Computed values

Within r²SCAN, VRh6Ga5 (space group #65) is found to have a states at the Fermi level of 0.32 per eV per atom.

Within r²SCAN, LaIr3Pd2 (space group #191) is found to have a states at the Fermi level of 0.77 per eV per atom.